Calculated properties

Q: What does AM05 give for the (100) surface of Zn5S2Se2Te (I-4m2) (4.0 Å film)?
A: The ionization energy is 5.12 eV.

Q: What does DFT (LDA) give for the (110) surface of 3C-SiC (F-43m) (6.1 Å film, hydrogen-capped)?
A: The ionization energy is 5.32 eV.

Q: What does DFT-PBE give for the (110) surface of zinc-blende InSb (F-43m) (11.7 Å film)?
A: The ionization energy is 4.53 eV.
Experiment gives the (110) surface of InSb (F-43m) an ionisation energy of 4.77 eV (single crystal, (110) face, photoelectric threshold).

Task: estimate the DFT-r2SCAN result for the (10-10) surface of R8 Ge (R-3) (3.6 Å film, hydrogen-capped).
Answer: ionization energy 5.50 eV

Task: estimate the PBEsol+D3(BJ) result for the (101) surface of rutile GeO2 (d_slab = 7.3 Å).
Answer: ionization energy 7.25 eV

Q: What does rev-vdW-DF2 give for a nanosheet of GeSe2Sn (P21/m, no. 11) (2-layer-thick film)?
A: The ionization energy is 4.89 eV.

Task: estimate the DFT (LDA) result for the (11-20) surface of CuPt-ordered InGaSb2 (R3m) (4.5 Å film).
Answer: ionization energy 4.98 eV

Task: estimate the PBE+D3(BJ) result for a sheet of InGaSe2 (P-3m1) (4 layers).
Answer: ionization energy 5.47 eV